Calculated properties

- GeSnSi4N8 (space group P1), -2.4% uniaxial strain along [100]: PBEsol computed direct gap Eg,dir 2.820 eV